Calculations on the band of the Ge-O stretch of OH bonded to Ge (2 modes per cell) at the reacting site after the step O-H* + HfCl4 → O-HfCl3* + HCl on Ge(100)-(2×1) with 0.5 ML OH and 0.5 ML H (one of each on every dimer, OH all on one side of the row) (lateral cell size 1.3 nm²) with r²SCAN+rVV10 (remark: the product may have lower forms) yield a position of the band's lowest-lying mode in the harmonic approximation of 656 1/cm, a maximum harmonic wavenumber among the band's modes of 685 1/cm, a harmonic wavenumber ν̃ probed by a surface-normal electric field of 676 1/cm and a harmonic wavenumber for an electric field parallel to the surface of 666 1/cm.
With LAK on r²SCAN geometries, we obtain for an O atom (bonded to 3 Ga at 1.86 to 1.88 Å) in non-crystalline Ga-Zn oxide of metal composition Ga:Zn = 5:1 (quenched sample no. 7, free of defects) (remark: such values missed their lab check; a learned potential made the glass) an electric quadrupole coupling constant C_Q of the O-17 nucleus of 5.84 MHz.
With BEEF-vdW on rev-vdW-DF2 geometries, we obtain for an ordered monolayer of the carboxylic acid C9H18O2 (R-COOH → RCOO* + H*, R = octyl, H* on a surface anion) on bare monoclinic ZrO2(001) (3.73 molecules per nm², 1 per cell) (remark: not checked against measurements; the surface may rebuild to a lower form; includes a rearrangement of the surface) a ΔE<sub>rxn</sub> per molecule (vs uncoated surface + gas, negative if favourable) of -2.10 eV.
Calculations on a shorted capacitor of tetragonal (P4mm) BaTiO3 (001) between Pt(001) electrodes (25 cation planes thick, ending in BaO, fcc Pt strained to fit the film, abrupt single-domain model) with TASK on r²SCAN+rVV10 geometries (remark: the same calculation in r2SCAN+rVV10 missed its lab check; includes any change in the interface's bonding) yield a change in electron barrier height on polarisation reversal (pointing away from the electrode minus towards it) of -0.55 eV.
Calculations on the Hf<sub>Al</sub>–Ca<sub>La</sub> complex in rhombohedral lanthanum aluminate [R-3c] (charge 0, atom: O with 1 Al at 1.84 Å, 1 Hf at 2.00 Å, 1 Ca at 2.49 Å and 3 La at 2.75 to 3.07 Å, 2.0 Å from the defect) with HSE06 ΔSCF on r²SCAN geometries (remark: such values missed their lab check) yield an O 1s core-level binding energy shift from the defect-free crystal of 0.22 eV.
With r2SCAN, we obtain for an In atom (bonded to 6 O; 3.81 Å from the defect) at interstitial H (charge -1; as H on metal; nearest metals Zn at 1.6 Å, In at 2.0 Å, Zn at 2.7 Å, Zn at 2.8 Å and Zn at 3.1 Å) in amorphous InGaZnO_x (In/Ga/Zn molar ratio 4/2/3) (remark: such values missed their lab check, which had only other elements; a learned potential made the glass; usually not the lowest form at this charge; includes a lasting rearrangement of the glass) a C_Q (e²qQ/h) of ¹¹⁵In of 117 MHz and an electric field gradient asymmetry parameter of 0.39.
Calculations on the Ti<sub>Al</sub>–C<sub>N</sub> complex in wurtzite aluminum nitride [P6<sub>3</sub>mc] (charge -1, spin 1/2, about Cs symmetry, nucleus: Ti with 1 C at 1.93 Å and 3 N at 2.02 to 2.10 Å, part of the defect and with the most spin) with HSE06 (remark: transition-metal guests' couplings missed their lab check; much of the isotropic part may be the PAW potential's error; the orbital term is left out, and may be large) yield an isotropic HFCC of titanium-47 of 39.6 MHz.
Calculations on wurtzite AlN with Zn on 8.33% of the cation sites and Zr on 8.33% of the cation sites ((0001) film at +2% biaxial strain, one quasi-random Al40Zn4Zr4N48 cell, uniform polarization reversal through the layered hexagonal structure) with r²SCAN+rVV10 (remark: not checked against measurements) yield a polarisation switching barrier of 230.4 meV per formula unit, an energy of the switched state relative to the initial state, with the dopant sites unchanged of -1.4 meV per formula unit and a spontaneous polarization P<sub>s</sub> (half the switched charge along c) of 114.9 μC/cm2.